Calculated properties

Q: What does rev-vdW-DF2 give for O3 adsorbed on bare Ni(100) (coverage 1.04 per nm², intact) (remark: at best metastable, as a reacted form is lower in r2SCAN+rVV10)?
A: The d_min(O_ads-Ni_surf) is 1.90 Å.